DFT (r2SCAN) gives RbTaSCl4 (C2) (+1% biaxial strain in the (010) plane) a lowest zone-center optical phonon frequency (negative if imaginary) of 41.57 cm^-1, a ⟨ε_∞⟩ of 3.208 and a static refractive index n(0) averaged over directions of 1.791. DFT (r2SCAN) gives AgCd (I4₁/amd) (at the lattice parameters of AuAg) a product of resistivity and electron mean free path in the ab plane of 8.576 10⁻¹⁶ Ω m² and a ρ × λ parallel to the c axis of 8.194 10⁻¹⁶ Ω m².